DFT results

1. ZrS2Br2, freestanding sheet: HSE06 hybrid DFT lattice constant a 6.831 Å, lattice constant b 12.09 Å, height between the outermost atoms 3.947 Å
2. Nb2Cu [I4/mcm], (101) surface, 3.8 Å film: v2-sregTM density of states within about 0.2 eV of the Fermi level 1.058 states/eV per atom
3. Sc5Co4Sn [#123], (110) surface, 6.5 Å thick film: r2SCAN meta-GGA (remark: doubtful) magnetic moment 0.22 μB/atom
4. RhNi4 [#139]: HSE06 hybrid DFT (remark: doubtful: it includes the strain energy of another functional's geometry) formation energy -0.04 eV/atom
5. Mo3S5Te [#8], freestanding sheet, 2 layers thick: optB86b-vdW (remark: doubtful) electron affinity 3.80 eV
6. La2AgAs2S [C2/m]: r2SCAN meta-GGA volume 25.4 Å³/atom
7. Pd3Se4 [R-3m], neutral Se vacancy (site 2 of 2), 28-atom cell: rVV10 density of states within about 0.4 eV of the Fermi level 0.444 states/eV per atom
8. Fe5Ir [#65]: SevenNet-0 (machine-learned potential) volume 12.1 Å³/atom
9. Ti2Nb5Mo [#139]: r²SCAN+SOC density of states within about 0.4 eV of the Fermi level 1.390 states/eV per atom
10. Zr4V3N7 [R3m], S substituting for N (site 7 of 7), 4.76% S: PBEsol+DMFT largest lasting moment of a d shell in the paramagnet 2.261 μB, largest instantaneous moment of a d shell 2.605 μB
11. Ru2CoNi2Al3 [#160], (11-20) surface, 8.2 Å thick film: r2SCAN meta-GGA work function 4.84 eV
12. RhClI2, freestanding sheet: HSE12s electron affinity 4.15 eV